DFT results

formula	system	theory	remark	maximum penetration depth of Xe below the topmost surface atom (negative if above it) [Å]	nearest approach of the impinging particle to any platinum atom [Å]	max. recoil KE of any Pt slab atom [eV]
clean Pt(111)	one impact of a neutral 4 eV Xe atom, approach at 45° from perpendicular, extrapolated incoming path passing two first-layer Pt atoms at 1.08 and 1.87 Å, target temperature 0 K	r2SCAN molecular dynamics	one trajectory, not a mean	-1.97	2.41	0.34